DFT results

DFT (PBEsol) run on tetragonal ordered Mg0.8Zn0.2S (I4/m, tetragonal) finished: elastic stiffness coefficient c33 = 152.3 GPa, elastic stiffness coefficient c44 = 53.96 GPa, VRH Poisson's ratio = 0.231, polycrystalline P-wave velocity = 6.973 km s⁻¹, polycrystalline transverse sound velocity = 4.122 km s⁻¹, elastic Debye temperature θD = 527.8 K
r²SCAN+rVV10 run on rhombohedral Ga2SeTe2 (R-3m, rhombohedral) (remark: doubtful: it relaxed to a cell whose proportions differ from the given one's by over 8%) finished: elastic stiffness coefficient c33 = 32.82 GPa, elastic stiffness coefficient c44 = 10.21 GPa, VRH Poisson's ratio = 0.345
HISS run on Ti2VMo2 (R-3m) finished: elastic stiffness coefficient c33 = 302.0 GPa, elastic stiffness coefficient c44 = 71.00 GPa, VRH Poisson's ratio = 0.357, polycrystalline P-wave velocity = 6.148 km s⁻¹, polycrystalline transverse sound velocity = 2.900 km s⁻¹, elastic Debye temperature θD = 391.7 K
r2SCAN meta-GGA run on tetragonal W3V (P4/mmm, tetragonal) finished: elastic stiffness coefficient c33 = 496.9 GPa, elastic stiffness coefficient c44 = 118.2 GPa, VRH Poisson's ratio = 0.307, polycrystalline P-wave velocity = 5.324 km s⁻¹, polycrystalline transverse sound velocity = 2.809 km s⁻¹, elastic Debye temperature θD = 376.8 K
HSE06 hybrid DFT run on trigonal Ba2SrZn2 (P-3m1, trigonal) finished: elastic stiffness coefficient c33 = 16.59 GPa, elastic stiffness coefficient c44 = 11.86 GPa, VRH Poisson's ratio = 0.244, polycrystalline P-wave velocity = 2.497 km s⁻¹, polycrystalline transverse sound velocity = 1.453 km s⁻¹, elastic Debye temperature θD = 140.2 K
DFT (PBEsol) run on trigonal YHfSbO6 (P312, trigonal) finished: elastic stiffness coefficient c33 = 165.5 GPa, elastic stiffness coefficient c44 = 78.75 GPa, VRH Poisson's ratio = 0.297, polycrystalline P-wave velocity = 5.997 km s⁻¹, polycrystalline transverse sound velocity = 3.220 km s⁻¹, elastic Debye temperature θD = 453.6 K
HSE06 hybrid DFT run on tetragonal Y3AuCu2 (P4/mmm, tetragonal) finished: elastic stiffness coefficient c33 = 117.4 GPa, elastic stiffness coefficient c44 = 34.34 GPa, VRH Poisson's ratio = 0.320, polycrystalline P-wave velocity = 3.899 km s⁻¹, polycrystalline transverse sound velocity = 2.005 km s⁻¹, elastic Debye temperature θD = 238.6 K
rVV10 run on trigonal TiPtTe4 (P-3m1, trigonal) finished: elastic stiffness coefficient c33 = 47.76 GPa, elastic stiffness coefficient c44 = 19.16 GPa, VRH Poisson's ratio = 0.270